Compound, Symmetry, Method, me* [mₑ]
IrCoAcO6, "P312, No. 149", r2SCAN+U, 3.60
U2YRb3Te6, "C2/m, No. 12", r2SCAN+rVV10, 0.44
C30H32N2O2S2Si2, "P-1, No. 2", r2SCAN+rVV10, 4.30
chromium arsenate, "I41md, No. 109", r2SCAN+U, 0.48